Calculations on Al1 S6 Sm3 (Cmc21) with r2SCAN (remark: 4f moments left out) yield a magnetic moment of 0.00 μB per atom.
With r2SCAN, we obtain for Bi1 S2 Sc2 Zr1 (P-3m1) a magnetic moment of 0.00 μB per atom.
With r²SCAN+rVV10, we obtain for K2NiF4-type Ba2SnO4 a magnetic moment of 0.00 μB per atom.
Calculations on As15Te2S16Br15 (P1) with HSE06+D3 yield a magnetic moment of 0.00 μB per atom.